Computed values

DD-PBE0 on HSE06 geometries gives Hf on Al's site next to interstitial H in theta-Al2O3 (C2/m) (charge +1, spin 1/2, on the Al site with 6 O at a mean 1.93 Å, about Cs symmetry, nucleus: Hf with 6 O at 2.02 to 2.22 Å and 1 H at 2.48 Å, part of the defect, 2.48 Å from the atom with the most spin) (remark: this charge is never the stable one) a Voronoi spin population of the atom of 0.184 electrons.
DFT (r2SCAN) gives a Zn atom (bonded to 5 O; 2.56 Å from the defect) at interstitial H (charge +1; as a hydroxyl; nearest metals Zn at 2.2 Å, Zn at 2.4 Å, Zn at 2.5 Å, Zn at 2.6 Å and Zn at 3.0 Å) in amorphous In-Zn-O with In:Zn = 1:5 (remark: such values missed their lab check; a learned potential made the glass; includes a lasting rearrangement of the glass) a ⁶⁷Zn NMR quadrupolar coupling parameter C_Q of 9.1 MHz and a quadrupolar asymmetry parameter ηQ of 0.78.